(-111) facet of monoclinic HfO2 bearing 2.3 terminal and 2.3 bridging hydroxyl (OH) groups per square nanometer, full inhibitor layer of (dimethylamino)trimethylsilane (bound by SiMe3(NMe2) + H* → SiC3H9* + C2H7N), inhibitor coverage 3.1 nm⁻² (molecules), 1.31 nm² cell; r2SCAN+rVV10; highest occupied level of the slab relative to vacuum -6.24 eV; slab CBM vs. vacuum -1.64 eV